Formula & Space group & Theory & ΔHf [eV/atom] \\
\hline
NaZnCdGaO4 & I-4 & DFT-PBEsol & -1.58 \\